Calculated properties

TiMoN (space group I-4m2, no. 119) was studied in DFT (PBE), where its D(E) averaged from about 0.2 eV below to about 0.2 eV above EF equals 0.567 states/eV per atom.

Al2PAs (space group P3m1, no. 156) was studied in HSEsol, where its calculated largest spacing between adjacent energy levels near the Fermi level equals 1.878 eV and its calculated occupied-unoccupied gap equals 1.878 eV.

Within B3LYP, PbSn3O8 (space group Cmmm, no. 65) is found to have a calculated largest spacing between adjacent energy levels near the Fermi level of 1.646 eV and a calculated occupied-unoccupied gap of 1.646 eV.

InAlSe3 (space group R32, no. 155) was studied in PET-MAD-S 1.6 (machine-learned potential), where its single-crystal elastic constant C44 equals 22.54 GPa, its maximum phonon frequency at Γ (simulation cell) equals 295.4 cm⁻¹, its isotropic Poisson ratio (VRH) equals 0.334, its polycrystalline longitudinal sound velocity equals 4.500 km s⁻¹, its transverse acoustic velocity vT in polycrystalline form equals 2.248 km s⁻¹ and its Debye temperature derived from elastic moduli equals 263.6 K.

Within vdW-DF, a nanosheet of Sc4SeTe5 (space group Cm, no. 8) (2-layer-thick film) is found to have a CBM depth below vacuum of 4.8 eV.

A (110) film of FeCo (about 8 Å thick, with Ni for the outermost Co) was studied in DFT (PBEsol), where its avg. NN distance rNN equals 2.397 Å, its thickness d from the bottommost to the topmost atom equals 6.070 Å and its distance from a substituted site to the nearest host atom in the film equals 2.367 Å.

BaSrNiWO6 (space group F-43m) was studied in PET-OMat-S (machine-learned potential), where its volume equals 13 Å³ per atom.

Ti2CO (space group R-3m, no. 166) was studied in DFT (PBEsol), where its lowest ω_opt(Γ) (< 0 if imaginary) equals 246.9 cm⁻¹.